| crystal | symmetry | case | functional | remark | result |
|---|---|---|---|---|---|
| clean tungsten (110) surface | - | MoCl5 adsorbed on a full inhibitor layer of diethyl disulfide (bound by Et2S2 → 2 C2H5S*; 2.7 per nm²), less one molecule per cell,, lateral cell area: 1.48 nm² | r2SCAN+rVV10 | not checked against measurements; the inhibitors move aside, over an unknown barrier | adsorption energy of the intact molecule, negative when bound -6.82 eV |
| MoO2(CH3)Br adsorbed on Mo(110) | - | - | rev-vdW-DF2 | this method missed its lab check | ΔE<sub>form</sub>, energy zero set by solid Mo and HBr, CH<sub>4</sub>, H<sub>2</sub>O and H<sub>2</sub> gases -3.85 eV |
| trigonal N1 Ta2 | P-31m | point defect Cu<sub>Ta</sub>, rich limits from the elemental reference phases or the onset of spontaneous vacancy formation, neglecting secondary compound phases | RPBE on r2SCAN geometries | not checked against measurements | heat of solution of bulk copper at the Ta-rich limit 2.30 eV; heat of solution of bulk copper at the N-rich limit 1.13 eV |
| gaseous GeF2Br⁺ | - | cation of: bromodifluorogermyl radical | ωB97M-V//ωB97X-D3(BJ) | - | ground-state multiplicity 1 |
| capture of a free electron by vapor-phase W(PF<sub>3</sub>)<sub>3</sub> with dissociation to W(PF<sub>3</sub>)<sub>2</sub>⁻ + PF<sub>3</sub> | - | - | ωB97M-V//ωB97X-D3(BJ) | not checked against measurements | thermochemical threshold E<sub>th</sub>(0 K) 0.76 eV |
| splitting of SiF<sub>3</sub>CH<sub>3</sub>* into CH<sub>3</sub>* and SiF<sub>3</sub>* on the NiSi<sub>2</sub>(111) surface with silicon as the outermost layer | - | - | rev-vdW-DF2 | - | carbon-silicon distance in the activated complex (bond being broken) 2.19 Å; ν<sub>imag</sub> of the transition state (magnitude, slab frozen) 402 cm⁻¹; Q<sub>ads</sub>^TS (Bader, net) -0.28 e; zero-point energy contribution to the forward activation barrier -0.05 eV |
| gas-phase dissociative electron attachment e⁻ + SnMeI3 → SnMeI2 + I⁻ | - | - | r2SCAN-D4//ωB97X-D3(BJ) | not checked against measurements | thermochemical threshold E<sub>th</sub>(0 K) -0.56 eV |
| monoclinic HfO<sub>2</sub> | - | point defect Fe<sub>Hf</sub>, charge -1, spin 5/2, about C1 symmetry, nucleus: O with 3 Hf at 2.11 to 2.23 Å and 1 Fe at 2.20 Å, 2.2 Å from the atom with the most spin | HSE06 | - | PAW-sphere p spin population of the atom 0.058 electrons |
| an O vacancy holding two H in amorphous In-Zn oxide (In:Zn = 5:1) | - | - | HISS | a learned potential made the glass; not checked against measurements | σ of the lowest single-hop E<sub>m</sub> over sites (H transfer from metal to metal, charge 0) 0.24 eV |
| clean (100) surface of TiN | - | reaction Ru(chd)(CO)3 → C9H7O3Ru* + H* (by C-H scission, on the surface's metal atoms; Ru(chd)(CO)3 = tricarbonyl(1,3-cyclohexadiene)ruthenium) at a full inhibitor layer of butanal (bound by butanal → C4H7O* + ½ H2; 5.6 per nm²), less one molecule per cell,, lateral cell area: 1.78 nm² | rev-vdW-DF2//r2SCAN+rVV10 | not checked against measurements; its electronic state is in doubt | transition-state energy relative to the separated reactants 1.92 eV; activation energy E<sub>a</sub> referenced to the adsorbed state 2.38 eV; increase in TS energy caused by the inhibitor, relative to the uninhibited surface, each at its best site 1.78 eV |
| gaseous B(OMe) | - | name: methoxoboron | ωB97M-V without VV10//ωB97X-D3(BJ) | not checked against measurements | isotropic static electronic polarizability 5.65 Å³ |
| amorphous In-Zn-O with In:Zn = 1:3 | - | Zn atom (bonded to 5 O at 1.98 to 2.40 Å), melt-quench model no. 2, without defects | r²SCAN | such values missed their lab check; a learned potential made the glass | C_Q(⁶⁷Zn) 19.1 MHz; η<sub>Q</sub> 0.46 |
| α-cristobalite SiO<sub>2</sub>(101) slab with single (Q3) silanols at a coverage of 4.9 nm⁻² | - | O atom (in C3H11HfO6Ti; bonded to C and Ti; one of 2 alike) of the adsorbed product of the step Hf-O-H* + Ti(OMe)4 → Hf-O-Ti(OMe)3* + MeOH (earlier: HfCl4 binds at O-H and loses Cl as HCl, then H2O replaces the grafted group's Cl with OH, releasing HCl (three times)), surface coverage 0.61 nm⁻² | HSE06 ΔSCF on r2SCAN+rVV10 geometries | its lab check passed, but had no case like this; the product may have lower forms | O 1s core-level binding energy (CLBE, from the surface's pre-adsorption vacuum level, aligned to one measured peak) 537.58 eV; O 1s chemical shift referenced to the substrate's own O 1s line -0.37 eV |
| bixbyite In<sub>2</sub>O<sub>3</sub> | - | O<sub>i</sub>-H<sub>i</sub> associate, charge +1, atom: O with 1 O at 1.49 Å and 3 In at 2.16 to 2.25 Å, bonded to the defect's own O | r²SCAN | - | net Bader charge on O in the ground state -0.72 e; defect-induced change in the Bader charge on oxygen 0.57 e |
| rhombohedral O6 Pb2 Ti1 Zr1 | R3m | point defect Mo<sub>Pb</sub>, Wyckoff 3a site, 9-fold coordinated by O, mean neighbour distance 2.77 Å | r2SCAN with HSE06 band edges | a lower state may be missing | zero-phonon line (ZPL) for electron capture at q = +4 2.03 eV; lattice reorganization energy λ (e⁻ capture, initial q = +4) 0.91 eV; average vibrational quantum for electron capture by a centre of charge +4 79 meV; classical barrier for electron capture by multiphonon emission at a center of charge +4 0.35 eV; PL FWHM (300 K, electron capture, initial charge +4) 0.66 eV |
| F at the Ir(111)/bilayer graphene coincidence interface | - | most stable interstitial site, one solute atom per 0.83 nm², matched at 13:16 surface cells, rotated by 13.9°, graphene strained by -0.5% and -0.5% | r2SCAN+rVV10 | not checked against measurements; an idealized interface, with no sites tried inside the graphene | E<sub>seg</sub> vs. substitutional solute in bulk Ir (E<sub>seg</sub> < 0: segregation favored) -3.65 eV |
| amorphous In-Ga-Zn oxide (In:Ga:Zn = 5:1:3) | - | O atom (bonded to 2 In, 1 Ga and 1 Zn; 2.69 Å from the defect) at interstitial H (charge -1; as H on metal; nearest metals Zn at 1.7 Å, In at 2.0 Å, In at 3.0 Å, Zn at 3.1 Å and In at 3.5 Å) | HSE06 on r2SCAN geometries | such values missed their lab check; a learned potential made the glass; usually not the lowest form at this charge; the sign means little, as η is near 1 | ¹⁷O quadrupolar coupling constant C_Q 2.55 MHz |
| monoclinic Ga<sub>2</sub>O<sub>3</sub> | - | point defect O<sub>i</sub>, charge 0, on the O site with 3 Ga at 1.84 to 1.94 Å, atom: O with 3 Ga at 1.84 to 1.92 Å, 2.5 Å from the defect | HSE06 ΔSCF on r2SCAN geometries | such values missed their lab check | O 1s core-level shift relative to the same site in the perfect crystal -0.25 eV; O 1s core-level binding energy shift relative to the average over O sites in the perfect crystal -0.48 eV |
| Hf<sub>0.5</sub>Zr<sub>0.5</sub>O<sub>2</sub> (polar orthorhombic, No. 29) doped with In and Ta on 6.25% and 6.25% of the cation sites respectively | - | zero stress, one Hf<sub>14</sub>Zr<sub>14</sub>In<sub>2</sub>Ta<sub>2</sub>O<sub>64</sub> SQS supercell, coherent switching path through the t-phase | LDA | not checked against measurements | polarization switching barrier 56.3 meV per formula unit; energy difference between the reversed and initial states at fixed dopant positions -1.9 meV per formula unit; P<sub>s</sub> along c (ΔP/2) 56.3 μC cm⁻² |
| reduced-density amorphous InGaZnO<sub>4</sub> (ρ = 4.75 g cm⁻³) | - | In atom (with a share of the trapped electrons; neighbours O at 2.21, 2.31 and 2.37 Å; nearest metal In at 3.52 Å; 2.91 Å from the defect) at interstitial H (charge -1; as a hydroxyl; nearest metals Ga at 2.4 Å, Zn at 2.7 Å, In at 2.7 Å, In at 2.9 Å and Ga at 2.9 Å) | HSE06 ΔSCF on r2SCAN geometries | not checked against measurements; a learned potential made the glass; it may ionize in a larger cell; metals trap two of the electrons, and in HSE06 such forms are almost never as stable as charge +1; without the cell's charged background, about 0.2 eV higher per unit of positive charge | XPS chemical shift ΔE<sub>b</sub> of the In 3d level relative to its mean in the defect-free film -1.33 eV |
| cubic Al1 Ru1 | Pm-3m | glide on (110) with slip vector 1/2[1-11], ε<sub>xx</sub> = ε<sub>yy</sub> = −2%, with x and y in the plane | RPBE on r2SCAN geometries | not checked against measurements | unstable stacking energy, atoms relaxed only perpendicular to the fault plane 1020 mJ/m²; generalized stacking fault energy (GSFE) at the end of the slip path, relaxed only normal to the fault plane 567 mJ/m² |
| dissociative electron attachment to gas-phase MnO<sub>2</sub> yielding MnO⁻ + O | - | - | CCSD(T)//ωB97X-D3(BJ) | not checked against measurements; some of this molecule's thresholds have a large triples correction; spin-contaminated | thermochemical threshold E<sub>th</sub>(0 K) 3.07 eV |
| reaction Cu(dmap)* → Cu* + dmap* on Cu(111) | - | dmap: 1-dimethylamino-2-propoxide | RPBE//rev-vdW-DF2 | - | forward activation barrier from the adsorbed reactant 0.63 eV |
| gaseous GeH2Cl | - | name: chlorogermyl radical | CCSD(T)//ωB97X-D3(BJ) | not checked against measurements | vertical ionisation energy (VIE) 8.93 eV; first adiabatic ionization energy 7.97 eV; vertical electron affinity EA_v 1.56 eV; adiabatic electron affinity 2.32 eV; VDE (anion) 2.97 eV |